* gas-phase oxidative addition of SiH2Cl2 to Cu(acac) to give Cu(SiH2Cl)(acac)Cl, acac: acetylacetonate: ωB97X-D3(BJ) (remark: a species has a lower, rearranged form; a species is a high-lying triplet, not what would really form) Hirshfeld charge at the Cu center of the product 0.57 e